Computed values

reaction Ni(CH2CHCH2)2* + H* → Ni(CH2CHCH2)* + CH3CHCH2* on Ni-terminated δ-Ni2Si(100) (axes b < a < c) precovered with 7.6 H per nm², A = 1.05 nm² by rev-vdW-DF2 (remark: the layer rearranges into a higher form than its reference, and a lower one may exist) => Ni-C distance in the transition state (breaking bond) 2.10 Å, C-H distance in the transition state (forming bond) 1.52 Å, magnitude of the transition state's imaginary frequency (rigid slab) 760 cm-1, net Bader charge on the adsorbate in the transition state -0.29 e, zero-point correction to the forward barrier -0.07 eV
the reaction Ni(CO)* → Ni* + CO* on Si-terminated NiSi2(111) precovered with 15.6 Ni per nm², 1.15 nm² cell by rev-vdW-DF2 => Ni-C distance in the transition state (breaking bond) 2.49 Å, magnitude of the transition state's imaginary frequency (rigid slab) 56 cm-1, net Bader charge on the adsorbate in the transition state -0.22 e, zero-point correction to the forward barrier -0.02 eV
reaction Ni(CH2CHCH2)(Cp)* → Ni(Cp)* + CH2CHCH2* on Al-terminated Ni2Al3(10-11) by rev-vdW-DF2 => Ni-C distance in the transition state (breaking bond) 2.21 Å, magnitude of the transition state's imaginary frequency (rigid slab) 54 cm-1, net Bader charge on the adsorbate in the transition state -1.28 e, zero-point correction to the forward barrier -0.03 eV